Computed values

PBE+D3(BJ) run on ordered W0.25Mo0.75Se0.25Te1.75, freestanding sheet finished: energy of formation = -0.17 eV per atom